Computed values

optB88-vdW//r2SCAN+rVV10 gives the reaction [C4H9S]* + WOCl4 → Cl* + [C4H9S]WOCl3* at a full inhibitor layer of butanethiol (bound by BuSH → C4H9S* + ½ H2; 5.6 per nm²), less one molecule per cell, on clean TiN (100) facet (1.78 nm² periodic slab model) (remark: not checked against measurements; other bonds change too; the reference layer relaxed to a lower form) a reaction energy (from the separated reactants to the adsorbed products) of -1.52 eV and a reaction energy (from the separated reactants to the separated products) of 0.62 eV. r2SCAN+rVV10 gives the reaction Ru(EtCp)2 → Ru(EtCp)* + EtCp* (Ru(EtCp)2 = bis(ethylcyclopentadienyl)ruthenium) on clean Ru(10-10) surface (0.92 nm² periodic slab model) (remark: not checked against measurements; r2SCAN+rVV10's magnetism here may be an artefact) a reaction energy (from the separated reactants to the adsorbed products, with the surface annealed) of -3.98 eV. rev-vdW-DF2//r2SCAN+rVV10 predicts that the reaction MoCl5 → MoCl4* + Cl* at a full inhibitor layer of FC6H4NH2 (bound by FC6H4NH2 + OH* → C6H5NF* + H2O; 3.6 per nm²), less one molecule per cell, on amorphous Al2O3 with 7.2 OH per nm² (1.11 nm² cell) (remark: not checked against measurements; in the adsorbed product the ligand only bridges to the surface; one patch of a glass that a learned potential made; the slab has a lower form) has a reaction energy (from the separated reactants to the adsorbed products) of -1.04 eV. r2SCAN+rVV10 predicts that the reaction Ru(tmm)(CO)3 → Ru(tmm)(CO)2* + CO (Ru(tmm)(CO)3 = tricarbonyl(trimethylenemethane)ruthenium) at a full inhibitor layer of pyridine (bound by pyridine → C5H4N* + H*; 2.0 per nm²), less one molecule per cell, on amorphous MoO3, OH coverage 4.1 nm⁻² (native MoOx model) (1.46 nm² periodic slab model) (remark: not checked against measurements; one patch of a glass that a learned potential made) has a reaction energy (from the separated reactants to the adsorbed products) of 0.48 eV and a reaction energy (from the separated reactants to the separated products) of 0.78 eV. r2SCAN+rVV10 gives the reaction Mo(CO)6 → Mo(CO)5* + CO* at a full inhibitor layer of aniline (bound by aniline → C6H6N* + ½ H2; 2.7 per nm²) on bare W(110) (1.48 nm² cell) (remark: not checked against measurements) a reaction energy (from the separated reactants to the adsorbed products) of -2.01 eV. RPBE//r2SCAN+rVV10 gives the reaction C2F3O* + H2 → C2HF3O + H* at a full inhibitor layer of CF3COOH (bound by CF3COOH → C2OF3* + O* + ½ H2; 3.9 per nm²) on bare Mo(110) (1.54 nm² cell) (remark: r2SCAN+rVV10 missed its lab check on layers' densities and losses) a reaction energy (from the separated reactants to the adsorbed products) of -0.22 eV, a reaction energy (from the separated reactants to the separated products) of 0.06 eV and a desorption energy of the gaseous product of 0.29 eV. rev-vdW-DF2//r2SCAN+rVV10 gives the reaction Si-H* + RuCp2 → Si-Ru(C5H5)* + CpH (with further changes of bonds; RuCp2 = bis(cyclopentadienyl)ruthenium) on silicon (100)-(2×1) surface in which every dimer carries one OH group and one hydrogen atom (OH always on the same side of the row) (1.18 nm² periodic slab model) (remark: not checked against measurements; the gaseous product is hardly bound there) a reaction energy (from the separated reactants to the adsorbed products) of 1.35 eV. optB88-vdW//r2SCAN+rVV10 predicts that the reaction C6H6N* + H2O → aniline + OH* at a full inhibitor layer of aniline (bound by aniline + OH* → C6H6N* + H2O; 4.2 per nm²) on amorphous HfO2 with 6.7 OH per nm² (1.19 nm² cell) (remark: r2SCAN+rVV10 missed its lab check on layers' densities and losses; one patch of a glass that a learned potential made) has a reaction energy (from the separated reactants to the adsorbed products) of -0.66 eV, a reaction energy (from the separated reactants to the separated products) of -0.03 eV and a desorption energy of the gaseous product of 0.64 eV. ωB97M-V//r2SCAN+rVV10 gives the reaction [C2H4S2]H* + Ru(EtCp)2 → [C2H4S2]Ru(EtCp)* + EtCpH (Ru(EtCp)2 = bis(ethylcyclopentadienyl)ruthenium) at a full inhibitor layer of 1,2-ethanedithiol (bound by ethanedithiol + NH2* → C2H5S2* + NH3; 3.4 per nm²), less one molecule per cell, on a-Si3N4 with an areal density of 4.3 per nm² for NH2 and 4.3 per nm² for NH (1.16 nm² periodic slab model) (remark: not checked against measurements; its edge-sharing tetrahedra may be unusually reactive; one patch of a glass that a learned potential made; the reference layer relaxed to a lower form; the slab has a lower form) a reaction energy (from the separated reactants to the adsorbed products) of -0.09 eV and a reaction energy (from the separated reactants to the separated products) of 1.99 eV. rev-vdW-DF2//r2SCAN+rVV10 gives the reaction C4H10O3P* + H2 → BuPO3H2 + H* at a full inhibitor layer of butylphosphonic acid (bound by BuPO3H2 + OH* → PC4H10O3* + H2O; 1.4 per nm²) on amorphous WO3 with 4.1 OH per nm² (a model of tungsten's native oxide) (1.46 nm² cell) (remark: r2SCAN+rVV10 missed its lab check on layers' densities and losses; one patch of a glass that a learned potential made; other bonds change too) a reaction energy (from the separated reactants to the separated products) of 2.35 eV and a desorption energy of the gaseous product of 1.04 eV. r2SCAN+rVV10 predicts that the reaction Ru(chd)(CO)3 → Ru(chd)(CO)2* + CO* (Ru(chd)(CO)3 = tricarbonyl(1,3-cyclohexadiene)ruthenium) on clean Co(0001) surface (0.84 nm² periodic slab model) (remark: not checked against measurements; a structure isn't fully relaxed) has a reaction energy (from the separated reactants to the adsorbed products, with the surface annealed) of -3.29 eV. optB88-vdW//r2SCAN+rVV10 predicts that the reaction [C8H17O3P]H* + MoCl5 → [C8H17O3P]MoCl4* + HCl at a full inhibitor layer of octylphosphonic acid (bound by OctPO3H2 + OH* → PC8H18O3* + H2O; 4.1 per nm²), less one molecule per cell, on amorphous SiO2 with 4.1 OH per nm² (1.45 nm² cell) (remark: not checked against measurements; a chelated product may be lower; one patch of a glass that a learned potential made; the reference layer relaxed to a lower form; the slab has a lower form) has a reaction energy (from the separated reactants to the separated products) of 0.86 eV. rev-vdW-DF2//r2SCAN+rVV10 gives the reaction Hf(OiPr)4 → C12H27HfO4* + H* (by C-H scission, on the surface's metal atoms; Hf(OiPr)4 = tetraisopropoxohafnium) on bare cubic TaN(100), distorted (1.54 nm² cell) (remark: not checked against measurements; a structure isn't fully relaxed; its electronic state is in doubt; the ideal slab's distortion is peculiar to this cell) a reaction energy (from the separated reactants to the adsorbed products) of -4.61 eV. optB88-vdW//r2SCAN+rVV10 gives the reaction Ru(tmm)(CO)3 → C7H5O3Ru* + H* (by C-H scission, and then H2O leaves to the gas; Ru(tmm)(CO)3 = tricarbonyl(trimethylenemethane)ruthenium) at a full inhibitor layer of aniline (bound by aniline + OH* → C6H6N* + H2O; 3.6 per nm²), less one molecule per cell, on model of the native oxide film on cobalt, wurtzite CoO(0001) with bridging OH at a surface density of 5.7 nm⁻² (1.40 nm² periodic slab model) (remark: not checked against measurements; other bonds change too; this method nearly closes the oxide's gap) a reaction energy (from the separated reactants to the adsorbed products) of 0.29 eV and a reaction energy (from the separated reactants to the separated products) of 0.84 eV. r2SCAN+rVV10 predicts that the reaction AlMe2(OiPr) → AlMe(OiPr)* + Me* (AlMe2(OiPr) = isopropoxodimethylaluminium) on disordered RuO2 layer on Ru(0001), with 3.8 OH per nm² (a model of ruthenium's native oxide) (1.57 nm² cell) (remark: not checked against measurements; a structure isn't fully relaxed; one patch of a glass that a learned potential made; the reference surface relaxed to a lower form) has a reaction energy (from the separated reactants to the adsorbed products) of -3.38 eV. r2SCAN+rVV10 predicts that the reaction Si3H8 → SiH2(SiH3)* + SiH3* on Si0.5Ge0.5(100)-p(2×2) (bare surface, buckled dimers) (1.22 nm² periodic slab model) (remark: not checked against measurements; one random arrangement of the alloy) has a reaction energy (from the separated reactants to the adsorbed products) of -2.46 eV.